DFT results

Calculations on a dangling bond of Si3≡Si• type near the Si(001)/SiO2 interface (model 3) (0.8 Å into the Si from interface 2, total charge -1, reaction: Si-H + H in a bond of the channel → bare Si + H2) with r²SCAN (remark: one path at one site in one model; the bonds that change differ from those named; the reactants have a lower arrangement; the same calculation in HSE06 missed its lab check) yield a forward activation energy of 0.81 eV.
Calculations on Cu migration by the interstitial mechanism in rhombohedral LaAlO3 (R-3c) (path: the lowest for long-range travel, charge +2) with PBEsol (remark: rough, as the host's stress is far from linear; depends on the cell's size; not checked against measurements) yield a volume of migration, defined as +∂E_m/∂p of 4.0 Å3.